Simulation summary

We ran r2SCAN+rVV10//rev-vdW-DF2 on the reaction AlH3(N(CH3)3)* → AlH2(N(CH3)3)* + H* on Al-terminated γ-TiAl(110) precovered with 8.8 Cl per nm² (1.37 nm² of surface per periodic cell) (remark: the same calculation in rev-vdW-DF2 missed its lab check on clean surfaces' barriers; the surface itself rearranges; the layer rearranges into a lower form than its reference; an adsorbed state may be short-lived; it may split as it lands; the layer has a lower arrangement that the search missed; counts from the reactant's rearranged layer; the search may have missed a lower arrangement of the layer; may include a further rebuilding of the surface; the layer is metastable; no saddle, as the path falls straight to the products; the slab's lower magnetic state isn't used) and found that its maximum energy along the proposed reaction path, relative to the adsorbed reactant is 0.21 eV.

We ran rev-vdW-DF2 on RhCl(CO)<sub>2</sub>* → Rh(CO)<sub>2</sub>* + Cl* on Rh(211) with 5.6 × 10¹⁴ Cl atoms/cm² present beforehand (1.07 nm² of surface per periodic cell) (remark: this method missed its lab check on clean surfaces' barriers; the layer rearranges into a higher form than its reference, and a lower one may exist; no saddle, and the path may rise further) and found that its maximum energy along the proposed reaction path, relative to the adsorbed reactant is 0.29 eV.

When the reaction Hf(NH2)F3* → Hf(HF)(NH)F2* on Hf/N-terminated HfN(100) is calculated with RPBE//rev-vdW-DF2 (remark: probably too high; no saddle, and the path may rise further), the maximum energy along the proposed reaction path, relative to the adsorbed reactant is 2.93 eV.

We ran r2SCAN+rVV10//rev-vdW-DF2 on the reaction AlH(CH3)2* → AlH(CH3)* + CH3* on Al-terminated RuAl(100) precovered with 3.1 (Cp) per nm² (1.61 nm² of surface per periodic cell) (remark: the same calculation in rev-vdW-DF2 missed its lab check on clean surfaces' barriers; an adsorbed state may be short-lived; no saddle, and the path may rise further) and found that its maximum energy along the proposed reaction path, relative to the adsorbed reactant is 0.47 eV.